compound; symmetry; system; theory; remark; substitution energy [eV]
rock-salt TaC; Fm-3m; Al substituting for Ta, 1 in 16; vdW-DF2; doubtful; 1.4